According to DFT-PBE, Rh2Cr3NbC (I-42d) has a largest spin moment on one atom of 1.690 μB.